DFT results

Crystal; Symmetry; System; Method; Remark; Result; measured
rutile tungsten(IV) oxide; No. 136; +2.4% (001) biaxial strain; DFT (PBEsol); doubtful; DOS within ~0.2 eV of EF 0.230 states/eV per atom; -
fluorite-type Al₂Cu; -; -; DFT (PBEsol); -; "DOS within ~0.2 eV of EF 0.280 states/eV per atom; Fermi velocity averaged over the Fermi surface 11.46 10⁵ m/s"; -
AuCrTe₂; No. 164; -; r2SCAN+rVV10; -; "DOS within ~0.2 eV of EF 0.349 states/eV per atom; Fermi velocity averaged over the Fermi surface 5.385 10⁵ m/s; DOS spin polarization near EF 35.17 %; maximum local spin moment 3.580 Bohr magnetons"; -
HfN₃NbZr; No. 44; -; revPBE; -; DOS within ~0.2 eV of EF 0.332 states/eV per atom; -
copper gallium ditelluride; No. 166; -; DFT (PBEsol); -; "DOS within ~0.2 eV of EF 0.576 states/eV per atom; Fermi velocity averaged over the Fermi surface 7.448 10⁵ m/s"; -
CMoNNb; No. 156; uniaxial [0001] strain of +1.5%, laterally clamped; r2SCAN meta-GGA; -; "DOS within ~0.2 eV of EF 0.306 states/eV per atom; Fermi velocity averaged over the Fermi surface 3.491 10⁵ m/s"; -
BiTaTe₄; No. 187; -; rev-vdW-DF2; -; DOS within ~0.2 eV of EF 0.888 states/eV per atom; -
ReTa₂WZr₂; No. 12; -; DFT (PBE); -; DOS within ~0.2 eV of EF 0.635 states/eV per atom; -
As₃LaSb₂; No. 187; (101̄0)-plane biaxial strain: +1.5%, cell clamped out of plane; DFT-LDA; -; "DOS within ~0.2 eV of EF 0.384 states/eV per atom; E_strained − E_unstrained 5.510 meV atom⁻¹; average in-plane stress (σxx + σyy)/2 (tensile > 0) 2.310 GPa"; -
alpha-hafnium metal; -; -; DFT (PBE); -; DOS within ~0.2 eV of EF 0.787 states/eV per atom; -
As₄Mo₄PW; No. 8; +1.6% (001) biaxial strain; DFT (PBEsol); -; "DOS within ~0.2 eV of EF 0.451 states/eV per atom; E_strained − E_unstrained 10.28 meV atom⁻¹; average in-plane stress (σxx + σyy)/2 (tensile > 0) 6.536 GPa"; -
CsCl-type AgZn; -; -; DFT-LDA; -; "DOS within ~0.2 eV of EF 0.229 states/eV per atom; Fermi velocity averaged over the Fermi surface 14.54 10⁵ m/s"; -
Ge₂PbSi; No. 156; in the unit cell of SnSiGe₂; rSCAN; -; DOS within ~0.2 eV of EF 0.083 states/eV per atom; -
Ta3V3GaGe; R3; +1.5% biaxial strain in the (10-10) plane; revPBE; -; DOS within ~0.2 eV of EF 1.448 states/eV per atom; -
CoNi₂Si₆; No. 139; +1% strain applied along the [100] axis; r2SCAN meta-GGA; -; DOS within ~0.2 eV of EF 0.151 states/eV per atom; -
Er; Fm-3m; -; DFT (PBEsol); -; "DOS within ~0.2 eV of EF 8.759 states/eV per atom; DOS spin polarization near EF -87.06 %; maximum local spin moment 2.337 Bohr magnetons"; Er (phase not stated): ordered moment 9 μB (for Er, 4.2 K, neutron diffraction)
WC-type hafnium mononitride; -; under 5 GPa; DFT (PBE); -; DOS within ~0.2 eV of EF 0.733 states/eV per atom; -
ordered Nb₀.₅Ta₀.₅C; No. 123; -; r2SCAN meta-GGA; -; "DOS within ~0.2 eV of EF 0.325 states/eV per atom; Fermi velocity averaged over the Fermi surface 8.837 10⁵ m/s"; -
Se₄VW; -; nanosheet, in the unit cell of MoWSe₄; DFT (PBEsol); -; "DOS within ~0.2 eV of EF 0.644 states/eV per atom; maximum local spin moment 0.261 Bohr magnetons"; -
β′-NbRu; -; -; MS2; -; "DOS within ~0.2 eV of EF 1.170 states/eV per atom; Fermi velocity averaged over the Fermi surface 4.600 10⁵ m/s"; -
CoGe₆NiRu; No. 156; -; r2SCAN meta-GGA; -; DOS within ~0.2 eV of EF 0.404 states/eV per atom; -
O₆ReW; No. 123; under 12 GPa; DFT (PBEsol); -; DOS within ~0.2 eV of EF 0.160 states/eV per atom; -
Ta₂W₃; No. 12; -; r2SCAN meta-GGA; -; DOS within ~0.2 eV of EF 0.510 states/eV per atom; -
NbOTe; No. 31; under 5 GPa; DFT (PBEsol); -; DOS within ~0.2 eV of EF 0.596 states/eV per atom; -
AlInPSb; No. 156; -; PW91; -; DOS within ~0.2 eV of EF 0.079 states/eV per atom; -
Al₄CuPd; No. 123; -; SCAN; -; DOS within ~0.2 eV of EF 0.328 states/eV per atom; -
AuBr₆Cs₂In; No. 123; in the unit cell of Cs₂AuInI₆; DFT (PBE); doubtful; DOS within ~0.2 eV of EF 0.103 states/eV per atom; -
IrNiSi₄; No. 123; -; DFT (PBE); -; DOS within ~0.2 eV of EF 0.192 states/eV per atom; -
RuPt; P-6m2; +3% biaxial strain in the (11-20) plane; r2SCAN meta-GGA; -; "DOS within ~0.2 eV of EF 1.474 states/eV per atom; Fermi velocity averaged over the Fermi surface 3.506 10⁵ m/s; E_strained − E_unstrained 36.91 meV atom⁻¹; average in-plane stress (σxx + σyy)/2 (tensile > 0) 13.29 GPa"; -
Ge₂NbTi; No. 25; in the unit cell of TiVGe₂; LDA+SOC; -; "DOS within ~0.2 eV of EF 0.513 states/eV per atom; Fermi velocity averaged over the Fermi surface 5.146 10⁵ m/s"; -
MoAs; I41md; -0.5% biaxial strain in the (001) plane; DFT (PBE); -; "DOS within ~0.2 eV of EF 0.709 states/eV per atom; Fermi velocity averaged over the Fermi surface 3.350 10⁵ m/s; E_strained − E_unstrained 0.756 meV atom⁻¹; average in-plane stress (σxx + σyy)/2 (tensile > 0) -1.491 GPa"; -
Ca2Pb3Sn3; P-4m2; -; DFT (PBEsol); -; DOS within ~0.2 eV of EF 0.370 states/eV per atom; -